Simulation summary

formula, space group, system, theory, lowest zone-center optical phonon frequency (negative if imaginary) [cm^-1]
1T-titanium(IV) selenide, -, at 3 gigapascals, r2SCAN+D3(BJ), 151.3
AgCdSb, "F-43m, No. 216", -, PBEsol, 92.15